DFT results

Cu2ScAlO4 (C2/m), -0.5% uniaxial strain along [010] | PBEsol | calculated band gap: 2.00 eV
Cu6GaPb (Pmm2), -2% uniaxial strain along [100] | PW91 | calculated band gap: 0.00 eV
TiTaAl2 (Amm2) | PBEsol | calculated band gap: 0.00 eV
TlAu3O2 (P-3m1) | PBEsol | calculated band gap: 0.22 eV
zinc-blende InP (F-43m), +1% biaxial strain in the (001) plane, other dimensions held | PBE | calculated band gap: 0.30 eV [experiment: unstrained InP (zinc blende, F-43m): band gap 1.34 eV (300 K)]
SrNi2Ag3 (P6/mmm), +1% biaxial strain in the (0001) plane | PBE | calculated band gap: 0.00 eV
CdZn2O3 (Cm) | PBE0@PBE | calculated band gap: 2.52 eV
wurtzite CdO (P63mc) | HSE06 | calculated band gap: 1.12 eV [experiment: CdO (Fm-3m): optical gap 2.29 eV (polycrystal, direct, Burstein-shifted, electron concentration 0.9 to 1.6e20 cm-3, photocurrent quantum yield spectra)]
tetragonal CuMnAs (P4/nmm), +3% biaxial strain in the (001) plane, other dimensions held | PBE | calculated band gap: 0.00 eV
SnGe3Te4 (C2/m) | PBE0 (remark: doubtful: the k-points may have missed a band edge, or a crossing of bands) | calculated band gap: 0.51 eV
SiC (I-4m2) | GFN1-xTB (tight binding) | calculated band gap: 0.00 eV [experiment: SiC (6H, P63mc): band gap 3.0 eV (298 K)]
Nb2WRuO8 (Cmm2), +2% biaxial strain in the (001) plane | PBE | calculated band gap: 0.17 eV
Ti2NbMoAl12 (Pmmm) | PW91 | calculated band gap: 0.00 eV
ScGe2SbTe5 (P3m1) | HSE06 | calculated band gap: 0.65 eV
Sr2TiZrO6 (P4/mmm), on the lattice of Sr2TiRuO6 | HSE03 | calculated band gap: 3.74 eV
GeSc2SeTe3, sheet | PBEsol | calculated band gap: 0.00 eV